Calculated properties

At the r²SCAN level, CrAu2Ni (I-4m2) (-2.4% uniaxial strain along [110]) shows a magnetization M of 0.00 μB per atom.
According to PBEsol, MnNi₂In₃ (P4/mmm) has a N(E) within ~0.4 eV of EF of 0.543 states/eV per atom, an ω_max(Γ) of the simulation cell of 201.5 cm-1 and a maximum atom-resolved spin moment of 3.189 μ_B.